DFT results

RbLuO2 (space group P63/mmc) by B3LYP => calculated smallest valence-to-conduction band gap at the same k-point 5.537 eV
Au2CuAl (space group P4/mmm) by PBEsol => lowest zone-centre optic mode frequency (negative when imaginary) 28.69 1/cm
Sn2Bi2Te5 (space group P-3m1) by mBEEF (remark: doubtful: it includes the strain energy of another functional's geometry) => E_form -0.22 eV/atom
IrNi2MgB (space group P4/mmm) by OFR2 => volume 12.0 Å³/atom
YVCu2Te4 (space group P2/m) by PBEsol => bulk modulus B0 50 GPa
Cs2KCuF6 (space group Fm-3m) by OFR2 => net spin moment 0.20 μ_B/atom
Li5NCl2 (space group R-3m) by vdW-DF3-opt2 => E_form -1.27 eV/atom
CaMg2As2O8 (space group P-3) by MACE-MPA-0 (machine-learned potential) => modulus of rigidity (Hill average) 25.75 GPa, Young's modulus E in the Hill approximation 68.87 GPa, c11 117.9 GPa, c12 54.45 GPa, c13 45.90 GPa, c33 108.6 GPa